Computed values

r2SCAN+rVV10 predicts that TiNF (space group #123) has a mass density of 4.19 g/cm³, an E_compound − E_competing phases of 66 meV/atom, a cohesive energy of 6.04 eV per atom and a density of states at the Fermi energy of 0.02 per eV per atom.
r2SCAN+rVV10 gives Mg2SeS (space group #166) a mass density of 3.51 g/cm³, an E_compound − E_competing phases of 13 meV/atom and a cohesive energy of 3.93 eV per atom.
r2SCAN gives LaAg3AlTa3O12 (space group #167) a mass density of 8.48 g/cm³, an E_compound − E_competing phases of 69 meV/atom and a cohesive energy of 6.25 eV per atom.
r2SCAN+rVV10 gives Rb2Mg17Te18 (space group #115) a mass density of 3.82 g/cm³, an E_compound − E_competing phases of 27 meV/atom and a cohesive energy of 3.14 eV per atom.
r2SCAN+rVV10 gives K4NiPtC4 (space group #164) a mass density of 3.38 g/cm³, an E_compound − E_competing phases of 51 meV/atom and a cohesive energy of 4.59 eV per atom.
r2SCAN gives Rb6Li2Cu4Te3S3 (space group #38) a mass density of 3.33 g/cm³, an E_compound − E_competing phases of 98 meV/atom and a cohesive energy of 3.04 eV per atom.
r2SCAN gives rock-salt CdS (space group Fm-3m) a mass density of 5.92 g/cm³, an E_compound − E_competing phases of 80 meV/atom and a cohesive energy of 2.74 eV per atom. In the lab, CdS (P63mc) shows a cohesive energy of 128 kcal/mol. In the lab, CdS (wurtzite, zincblende) shows a density of 4.82 g/cm³ (300 K).
r2SCAN predicts that rutile TiO2 (space group #136) has a mass density of 4.25 g/cm³ and a cohesive energy of 6.77 eV per atom. Experimentally, it has a density of 4.24 g/cm³ (rutile, specific gravity of mineral) and a cohesive energy of 6.6 eV per atom (rutile).
r2SCAN+rVV10 gives RaIn2Te4 (space group #66) a mass density of 5.78 g/cm³, an E_compound − E_competing phases of 20 meV/atom and a cohesive energy of 3.34 eV per atom.
r2SCAN predicts that RbCu (space group #225) (spin-restricted) has a mass density of 2.85 g/cm³ and a cohesive energy of 1.68 eV per atom.
r2SCAN+rVV10 gives GeSiS3 (space group #1) a mass density of 2.69 g/cm³, an E_compound − E_competing phases of 44 meV/atom and a cohesive energy of 4.14 eV per atom.
r2SCAN gives LaMg10Ag2 (space group #69) a mass density of 3.37 g/cm³, an E_compound − E_competing phases of 9 meV/atom, a cohesive energy of 2.19 eV per atom and a density of states at the Fermi energy of 0.49 per eV per atom.
r2SCAN gives NdAlB4 (space group #65) a mass density of 5.45 g/cm³, an E_compound − E_competing phases of 85 meV/atom and a density of states at the Fermi energy of 0.13 per eV per atom.
r2SCAN+rVV10 predicts that CsLiSnS3 (space group #2) has a mass density of 3.22 g/cm³, an E_compound − E_competing phases of 33 meV/atom and a cohesive energy of 3.60 eV per atom.
r2SCAN+rVV10 gives Na3BiSe4 (space group #217) a mass density of 4.76 g/cm³, an E_compound − E_competing phases of 156 meV/atom and a cohesive energy of 2.86 eV per atom.
r2SCAN gives Nb49Ge23 (space group #6) a mass density of 8.34 g/cm³, an E_compound − E_competing phases of 31 meV/atom, a cohesive energy of 6.08 eV per atom and a density of states at the Fermi energy of 0.42 per eV per atom.
LDA predicts that Sc2TaNb20S40 (space group #2) has a mass density of 4.95 g/cm³, an E_compound − E_competing phases of 13 meV/atom and a density of states at the Fermi energy of 0.45 per eV per atom.
r2SCAN gives Co3NiSi4 (space group #4) a mass density of 6.79 g/cm³, an E_compound − E_competing phases of 13 meV/atom, a cohesive energy of 5.15 eV per atom and a density of states at the Fermi energy of 0.41 per eV per atom.
r2SCAN predicts that Cu11Se6 (space group #2) has a mass density of 6.30 g/cm³, an E_compound − E_competing phases of 14 meV/atom, a cohesive energy of 3.57 eV per atom and a density of states at the Fermi energy of 0.29 per eV per atom.
r2SCAN predicts that Sr3NiCu3 (space group C2/m) has a mass density of 4.88 g/cm³, an E_compound − E_competing phases of 75 meV/atom, a cohesive energy of 3.09 eV per atom and a density of states at the Fermi energy of 0.45 per eV per atom.
r2SCAN+rVV10 predicts that Mg32InBi26 (space group #162) has a mass density of 6.22 g/cm³, an E_compound − E_competing phases of 36 meV/atom, a cohesive energy of 2.40 eV per atom and a density of states at the Fermi energy of 0.08 per eV per atom.
r2SCAN predicts that Tl2WO4 (space group #5) has a mass density of 7.90 g/cm³, an E_compound − E_competing phases of -36 meV/atom and a cohesive energy of 5.12 eV per atom. As measured, Tl2WO4 (hexagonal) has a density of 7.854 g/cm³.
r2SCAN+rVV10 gives Bi8S3 (space group #166) a mass density of 8.67 g/cm³, an E_compound − E_competing phases of 37 meV/atom, a cohesive energy of 2.86 eV per atom and a density of states at the Fermi energy of 0.06 per eV per atom.
r2SCAN gives Ni9Si2As (space group Cmmm) a mass density of 8.56 g/cm³, an E_compound − E_competing phases of 21 meV/atom, a cohesive energy of 4.84 eV per atom and a density of states at the Fermi energy of 0.37 per eV per atom.